Calculated properties

| formula | case | theory | magnetic moment within the CuCl's atomic spheres (at 16.71 fs) [μB] | magnetic moment within the CuCl's atomic spheres (at 34.4 fs) [μB] | magnetic moment within the CuCl's atomic spheres (at 56.17 fs) [μB] | magnetic moment within the CuCl's atomic spheres (at 79.01 fs) [μB] | magnetic moment within the CuCl's atomic spheres (at 106.93 fs) [μB] | magnetic moment within the CuCl's atomic spheres (at 142.66 fs) [μB] |
|---|---|---|---|---|---|---|---|---|
| initially bare Cu(111), then modified (added Cl: 4.6 per nm²) | recoil ejection of CuCl from the surface, kick along the outward normal to the group CuCl as a whole with ligands that it shared with its neighbours, which has 9 Cu-Cu and 2 Cl-Cu bonds to the surface and whose Cu lies 1.82 Å below the highest atom, 0.66 nm² cell at 0 K, one trajectory after a recoil of 5.135 eV | r2SCAN molecular dynamics | 0.00 | 0.00 | 0.00 | 0.00 | 0.00 | 0.00 |